We ran BEEF-vdW on the (10-10) Ni7Cu2 surface in P-62m, #189 (17.6 Å film) and found that its magnetic moment is 0.43 μ_B/atom.